First-principles data

Crystal & Symmetry & Case & Functional & Remark & Result \\
\hline
In3AlO6 & R-3 & electrons & HSE06 with spin–orbit coupling & - & Seebeck coefficient S at T = 600 K and doping concentration 1e+18 cm⁻³ -410 μV K⁻¹; Seebeck coefficient S at T = 600 K and doping concentration 1e+19 cm⁻³ -219 μV K⁻¹; Seebeck coefficient S at T = 600 K and doping concentration 1e+20 cm⁻³ -73 μV K⁻¹ \\
ZnO & F-43m & holes & HSE06 with spin–orbit coupling & - & Seebeck coefficient S at T = 300 K and doping concentration 1e+18 cm⁻³ 665 μV K⁻¹; Seebeck coefficient S at T = 300 K and doping concentration 1e+19 cm⁻³ 467 μV K⁻¹; Seebeck coefficient S at T = 300 K and doping concentration 1e+20 cm⁻³ 273 μV K⁻¹; Seebeck coefficient S at T = 300 K and doping concentration 1e+21 cm⁻³ 105 μV K⁻¹ \\
CsNdP₄O₁₂ & P2₁, no. 4 & - & DFT (r2SCAN) & without LO-TO splitting & highest phonon wavenumber at q = 0 (without LO–TO splitting) 1345 cm-1 \\
ordered Mg₀.₅Hg₀.₂₅Cd₀.₂₅Se & I4̄2m, no. 121 & hole-type charge carriers & r²SCAN with spin–orbit coupling & - & maximum PF/τ at 300 K 8.7 ×10¹⁰ W/(m K² s); maximum PF/τ at 600 K 30 ×10¹⁰ W/(m K² s); maximum PF/τ at 900 K 49 ×10¹⁰ W/(m K² s) \\